Calculated properties

We ran PBEsol on Mn2CuBe7Al2 (R-3m) and found that its calculated density is 4.25 g/cm3, its E_compound − E_competing phases is -3 meV atom⁻¹ and its total DOS at the Fermi energy is 0.33 per eV per atom.

When La6Gd2O11 (P63/mmc) is calculated with r2SCAN, the calculated density is 6.64 g/cm3, the E_compound − E_competing phases is 37 meV atom⁻¹ and the cohesive energy is 6.84 eV/atom.

When Li3Cu3Ni2O8 (R-3m) is calculated with r2SCAN+U, the calculated density is 5.41 g/cm3 and the E_compound − E_competing phases is 39 meV atom⁻¹.

When LaAl2PBr6 (Ccce) is calculated with r2SCAN+rVV10, the calculated density is 3.46 g/cm3 and the cohesive energy is 3.86 eV/atom.